First-principles data

amorphous InGaZnO4 with a low mass density of 5.53 g cm⁻³, O atom (bonded to 2 In and 2 Ga at 1.88 to 2.24 Å), pristine structure from quench run 8 | LAK on r²SCAN geometries (remark: such values missed their lab check; a learned potential made the glass) | ¹⁷O quadrupole coupling C_Q (eQV_zz/h) 2.50 MHz